First-principles data

Sc4AlN5 in C2/m, (100) surface, 18.2 Å film by SevenNet-0+D3(BJ) (machine-learned potential) -> surface energy 3.62 J/m2
WSrO4 in C2/c, #15, neutral W monovacancy, 24-atom supercell, referenced to the pure elements by DFT (PBEsol) (remark: doubtful: it relaxed to a cell whose proportions differ from the given one's by over 8%) -> defect formation energy 17.22 eV
rock-salt TiN in Fm-3m, #225, neutral C in an interstitial position, 32-atom supercell, Ti-rich conditions by DFT (PBEsol) -> defect formation energy 5.79 eV
PbK2PCl in Cmmm, #65 by HSE06 hybrid DFT (remark: doubtful: the step to a band edge, which was taken from another method's bands, may not hold here) -> theoretical band gap 0.00 eV
Al4CuNi in P3m1, #156, Ge at the Al position (next to 3 Ni), substituted fraction x = 1/16 by PET-OMat-S (machine-learned potential) -> substitution energy 0.48 eV
Ge-I by DFT (PBEsol) -> Poisson's ratio (Hill average) 0.213, longitudinal speed of sound in a polycrystal 4.999 km/s, transverse speed of sound in a polycrystal 3.018 km/s, elastic Debye temperature 350.3 K; vs lab value: Poisson's ratio 0.28, longitudinal speed of sound 5400 m/s, transverse speed of sound 3.26 km/s, Debye temperature 374 K (diamond, 300 K)
TiIrO4 in Cmmm, neutral H interstitial, 24-atom cell by DFT-LDA -> density of states within about 0.4 eV of the Fermi level 0.317 states/eV per atom
Ni3Co3Pd2Fe in P31m, #157 by DFT-LDA (remark: doubtful: it includes the strain energy of another functional's geometry) -> energy of formation 0.07 eV/atom
Al3Cu2(10-10) surface in P-3m1, #164, thickness t = 10.8 Å by DFT (PBE) -> work function 4.53 eV
α-Ti(10-10) surface in P63/mmc, #194, thickness t = 10.1 Å by DFT (PBEsol) -> mean distance to the nearest neighbour 2.807 Å, distance between the film's outermost nuclei 8.228 Å, shortest distance between two atoms 2.797 Å
Sn2AuPd, (10-10)-oriented film, roughly 15 Å in thickness, outermost Sn sites occupied by Bi by DFT (PBEsol) (remark: doubtful) -> density of states within about 0.2 eV of the Fermi level 0.513 states/eV per atom
Al4CdPt in C2/m, #12 by DFT (PBEsol) -> lattice constant a 7.382 Å, lattice constant b 4.261 Å, lattice constant c 7.508 Å, density 6.182 g/cm³, mean distance to the nearest neighbour 2.543 Å, mean distance from Pt to its 8 nearest neighbours 2.546 Å